Computed values

1. RbBiCr<sub>2</sub>O<sub>8</sub> in Pnna, no. 52: r²SCAN modulus of the bismuth nuclear quadrupole coupling e²Qq/h 194 MHz, highest Bi NQR frequency 32.1 MHz, EFG V<sub>zz</sub> (Cr) 1.94 ×10²¹ V/m², EFG asymmetry (Cr) 0.73, modulus of the chromium nuclear quadrupole coupling e²Qq/h 7.03 MHz, highest Cr NQR frequency 3.82 MHz
2. ZrRh<sub>5</sub>Zn<sub>2</sub> in I4/mmm, no. 139: r²SCAN bare plasma frequency ω<sub>pl</sub> 4.09 eV, Fermi velocity v<sub>F</sub> (rms) 4.40 ×10⁵ m/s, figure of merit ρ<sub>0λ</sub> 13.9 ×10⁻¹⁶ Ω m², lowest Drude plasma frequency 3.60 eV, highest plasma frequency ω<sub>p</sub> in any direction 4.31 eV, product of bulk resistivity and mean free path (ρ<sub>0λ</sub>) along the optimal axis 13.1 ×10⁻¹⁶ Ω m²
3. ScRu<sub>2</sub>Sn<sub>2</sub> in Pmmn, no. 59: r²SCAN cell volume per atom 19 Å^3/atom
4. Mg<sub>3</sub>Au<sub>6</sub>In in P2<sub>1</sub>/m, no. 11: r²SCAN calculated VBM–CBM gap 0.0 eV
5. NbPt<sub>7</sub> in C2/m, no. 12: r²SCAN bare plasma frequency ω<sub>pl</sub> 3.73 eV, Fermi velocity v<sub>F</sub> (rms) 3.48 ×10⁵ m/s, figure of merit ρ<sub>0λ</sub> 13.6 ×10⁻¹⁶ Ω m², lowest Drude plasma frequency 3.32 eV, highest plasma frequency ω<sub>p</sub> in any direction 4.07 eV, product of bulk resistivity and mean free path (ρ<sub>0λ</sub>) along the optimal axis 11.8 ×10⁻¹⁶ Ω m²
6. RbRhAs in P4/nmm: r²SCAN+rVV10 CIE 1976 lightness 63, a* (CIELAB colour) -9, color parameter b* -2, CIELAB chroma C* 9
7. C<sub>15</sub>H<sub>10</sub>Cl<sub>2</sub>O in P-1, no. 2: r²SCAN+rVV10 m<sub>e</sub>* (DOS) 5.4 m0, effective conduction band density of states (300 K) 3.2e+20 cm^-3, spacing of the two lowest CBs 0.41 eV, hole effective mass 4.3 m0, m<sub>dh</sub>* 8.2 m0, hole effective density of states (Nv) at 300 K 5.9e+20 cm^-3
8. Ti5FeNi4 in P4/mmm: r²SCAN bulk modulus B 150 GPa
9. Sr2GaSn in P21/m: r²SCAN bare plasma frequency ω<sub>pl</sub> 2.16 eV, Fermi velocity v<sub>F</sub> (rms) 3.58 ×10⁵ m/s, figure of merit ρ<sub>0λ</sub> 39.9 ×10⁻¹⁶ Ω m², lowest Drude plasma frequency 1.16 eV, highest plasma frequency ω<sub>p</sub> in any direction 2.89 eV, product of bulk resistivity and mean free path (ρ<sub>0λ</sub>) along the optimal axis 23.7 ×10⁻¹⁶ Ω m²
10. Fe<sub>4</sub>Pt in I4/m, no. 87: r²SCAN Fe 3d contribution to N(E<sub>F</sub>) in states per eV per Fe atom 0.47, Pt 5d contribution to N(E<sub>F</sub>) in states per eV per Pt atom 0.31
11. HgS2O6F2 in P-3: r²SCAN+rVV10 d<sub>NN</sub>(S–O) 1.45 angstrom, d<sub>NN</sub>(S–F) 1.56 angstrom, d<sub>NN</sub>(Hg–O) 2.34 angstrom
12. SrAgGa2 in R-3m: r²SCAN real part of the dielectric constant at a wavelength of 633 nm -4.6, ε″(633 nm) 9.5